Calculated properties

crystal & space group & case & theory & result \\
\hline
Zr3Co8Cu & R3m & no spin & DFT (r2SCAN) & formation energy per atom -0.04 eV atom⁻¹ \\
orthorhombic barium bromate (Ba(BrO$_3$)$_2$) & No. 43 & - & diffusion Monte Carlo on cohesion (with LDA's fixed nodes, against r²SCAN) & cohesive energy correction ΔE$_{coh}$ from diffusion quantum Monte Carlo -0.17 eV atom⁻¹ \\
triclinic Rb$_2$BaCl$_6$ & No. 2 & - & r²SCAN+rVV10 & volumetric mass density 3.10 g/cc; decomposition energy ΔE$_d$ (compound minus competing phases) 39 meV/atom; E$_{coh}$ per atom 3.36 eV atom⁻¹ \\
monoclinic tricobalt tellurate (Co$_3$TeO$_6$) & No. 15 & - & r²SCAN+U & formation energy per atom -1.30 eV atom⁻¹ \\
rhombohedral Sr$_2$NiGa & No. 160 & - & r²SCAN+rVV10 & formation energy per atom -0.27 eV atom⁻¹ \\
tetragonal Mn$_2$FeGa$_3$ & No. 123 & (110) surface & DFT (r2SCAN) & work function 4.46 eV \\
MnPt & P4/mmm & - & DFT (r2SCAN) & shear modulus 95 GPa; Young's modulus 243 GPa \\
orthorhombic Ca$_2$In & No. 62 & (112) surface & DFT (r2SCAN) & work function 3.05 eV \\
monoclinic CuInTeS & No. 9 & - & hybrid DFT (HSE06) & formation energy per atom -0.51 eV atom⁻¹ \\
orthorhombic Sr$_4$CoNbO$_8$ & No. 65 & - & G0W0 from HSE06 & minimum direct G0W0 band gap (HSE06 starting point) 4.12 eV; minimum direct gap minus fundamental gap (G0W0 on HSE06) 0.03 eV \\
LaTi6O12 & C2/m & (10-1) surface & DFT (r2SCAN) & work function 2.94 eV \\
tetragonal ordered ZnTe$_{0.2}$S$_{0.8}$ & No. 119 & - & hybrid DFT (HSE06) & computed energy band gap 2.02 eV \\
tetragonal Y(CO$_3$)$_2$ & No. 122 & - & DFT (r2SCAN) & highest magnetic moment on any atom 0.13 μ_B; saturation magnetization 0.11 T; absolute value of the spin polarization at E$_F$ 100 %; energy gain of the FM state over the most stable alternative spin configuration 42 meV per magnetic atom \\
Rb2W2O7 & P21/c & - & hybrid DFT (HSE06) & computed minimum direct energy gap 4.50 eV; computed SOC-corrected band gap 3.90 eV \\
Sc4Cu2O & I4/mmm & - & DFT (r2SCAN) & formation energy per atom -0.99 eV atom⁻¹ \\
Sr2Cu6P5 & I4/mmm & - & DFT-PBEsol & computed energy band gap 0.00 eV \\